Computed values

| crystal | case | theory | remark | Bader effective charge of Sn, positive for electron loss [e] | V_Bader(Sn) [Å^3] | magnetic moment of Sn [μB] | separation of the tin atom from its closest neighbor [Å] |
|---|---|---|---|---|---|---|---|
| Sn-for-Zr substitution in amorphous ZrB2 | mean over sites | r2SCAN meta-GGA | a learned potential made the glass | 0.38 | 18.6 | 0 | 2.40 |